compound, symmetry, case, theory, result
PtPdSe2S2, P-1, "Br_Se defect (next to 2 Pt and 1 Se), 25% Br", rev-vdW-DF2, calculated highest occupied to lowest unoccupied eigenvalue gap 0.000 eV
CuMgS2(100) slab, C2/m, 13.3 Å film, MACE-MPA-0 (machine-learned potential), surface formation energy 0.27 J/m^2